First-principles data

Q: What does HSE06 give for KVHFCl2 in Pmmm?
A: The maximum spin magnetic moment on a single atom is 1.907 Bohr magnetons.

Q: What does PBEsol give for AuBiF6 in Fm-3m?
A: The average DOS within approximately ±0.2 eV of the Fermi level is 0.435 states/eV per atom.

Task: estimate the HSEsol result for C7H9NO2Se in P1 (under uniaxial strain of +1.2% in the [001] direction).
Answer: calculated electronic band gap 5.16 eV

Q: What does r2SCAN give for Ru2RhAl in P4/mmm?
A: The average DOS within approximately ±0.2 eV of the Fermi level is 1.169 states/eV per atom, the mean Fermi velocity ⟨vF⟩ is 3.154 10⁵ m/s, the Hill-averaged shear modulus GH is 96.18 GPa, the VRH Young's modulus is 256.5 GPa, the second-order elastic constant C11 is 444.7 GPa and the second-order elastic constant C12 is 114.6 GPa.